crystal & symmetry & case & method & remark & result \\
\hline
clean ($\bar{1}$11)-oriented monoclinic HfO$_{2}$ surface & - & W atom (in Cl5W; bonded to 5 Cl, and to O of the surface) of reacted WCl6 (split into Cl5W (on Hf and O) and Cl (on Hf)), 0.76 nm⁻² coverage & r2SCAN on r2SCAN+rVV10 geometries & other products may be lower & Bader charge of W (ground state) 2.60 e \\
HfC & Fm-3m & W migration by the interstitial mechanism & r2SCAN & - & Bader charge of W (at the transition state) 0.89 e; magnetic moment of W (at the transition state) 0 μB; relaxation volume (at the transition state) 28.7 Å³; shortest W-C distance (at the transition state) 1.97 Å; shortest W-Hf distance (at the transition state) 2.29 Å \\
clean (110) surface of tungsten & - & surface W atom (bonded to H and 10 W, and to C of the adsorbate; level with the adsorbate-free surface's top heavy atom; one of 2 alike) beside intact adsorbed C2H4, 0.88 nm⁻² coverage & r2SCAN on r2SCAN+rVV10 geometries & - & Bader charge of W (ground state) 0.14 e; Bader charge of W (with the core hole, counting its charge) -0.43 e; range of the initial-state W 4f7/2 shifts over the like atoms (highest less lowest) 0.08 eV \\
bare TiN(100) surface & - & W atom (in C10H24N3W; bonded to 3 N, and to N of the surface) of the adsorbed product of the step W(NtBu)2(NMe2)2 → W(NtBu)2(NMe2)* + NMe2*, 0.86 nm⁻² coverage & r2SCAN on r2SCAN+rVV10 geometries & the product may have lower forms & Bader charge of W (ground state) 1.83 e; Bader charge of W (with the core hole, counting its charge) 1.42 e; adsorbate's gain of Bader electrons with the core hole (which overstates the charge transfer) 1.09 \\
AlOs & Pm$\bar{3}$m & vacancy-assisted tungsten migration, starting from W_Os + V_Os, lowest-energy pair with W moved to the Al site & r2SCAN & - & Bader charge of W (at the transition state) 0.59 e; magnetic moment of W (at the transition state) 0 μB; relaxation volume (at the transition state) 9.9 Å³; shortest W-Os distance (at the transition state) 2.43 Å; shortest W-Al distance (at the transition state) 2.77 Å \\
clean (111) surface of copper & - & W atom (bonded to 4 N) of intact adsorbed W(NtBu)2(NMe2)2, 0.67 nm⁻² coverage & r2SCAN on r2SCAN+rVV10 geometries & - & Bader charge of W (ground state) 2.25 e; Bader charge of W (with the core hole, counting its charge) 1.85 e; adsorbate's gain of Bader electrons with the core hole (which overstates the charge transfer) 0.93 \\
Ta$_{2}$N & P$\bar{3}$1m & migration of the tungsten interstitial & r2SCAN & - & Bader charge of W (in the lowest state) -1.05 e \\
an extra W atom in amorphous HfAl2O5 & - & charge +1, mean over cells' lowest sites & r2SCAN & a learned potential made the glass & Bader charge of W 1.21 e; net spin moment 1 μB \\